Computed values

Within DFT-r2SCAN, V2Ru5As (Pbam) is found to have an imaginary part of the interband dielectric function at 0.5 eV of 44, an imaginary part of the interband dielectric function at 0.75 eV of 45, an imaginary part of the interband dielectric function at 1 eV of 43, an imaginary part of the interband dielectric function at 1.25 eV of 45, an imaginary part of the interband dielectric function at 1.5 eV of 53 and an imaginary part of the interband dielectric function at 2 eV of 51.

Within r2SCAN+rVV10, C10H10AgClN4O4S (P21212) is found to have a Vzz at the Cl nucleus of -0.165 ×10²¹ V/m², an asymmetry parameter η of the Cl EFG tensor of 0.69, an absolute value of the nuclear quadrupole coupling constant of chlorine of 0.326 MHz and a Cl NQR frequency ν_NQR (highest line) of 0.175 MHz.

MgNi6Si4 (P-6m2) was studied in DFT-r2SCAN (remark: metallic, and in good metals electrons carry most of the heat), where its ratio of bulk modulus to shear modulus equals 3.24, its P-wave velocity VP equals 6.44 km/s, its transverse sound velocity equals 3.01 km/s, its mean sound speed equals 3.39 km/s, its Debye characteristic temperature equals 441 K and its minimal lattice thermal conductivity (k_min) equals 1.3 W/(m K).

Within DFT-r2SCAN, LaRh2GeSi (I4mm) is found to have a reflectivity (450 nm) of 44 %, a reflectivity (550 nm) of 42 %, a reflectivity (633 nm) of 48 % and a reflectivity (650 nm) of 48 %.